Computed values

Compound	Space group	System	Method	Remark	E_form at the VBM (q = -1) [eV]
ordered Hf0.5Zr0.5O2	Cmmm, #65	strontium incorporated on the hafnium sublattice, in the growth that favours it most, with chemical potentials relative to the elements of -5.72 eV for Sr and -9.21 eV for Hf	r2SCAN with HSE06 band edges + a polaron self-interaction correction	the host itself is unstable; the chemical potentials are unsure; not checked against measurements	5.35